With B2GP-PLYP-D3(BJ)//ωB97X-D3(BJ), we obtain for the gas-phase dissociative electron attachment e⁻ + tBu-dad → (CH3)3CNCHCNC(CH3)3⁻ + H (parent molecule: 1,4-di-tert-butyl-1,4-diazabutadiene) (remark: not checked against measurements) a thermochemical threshold Eth(0 K) of 2.91 eV.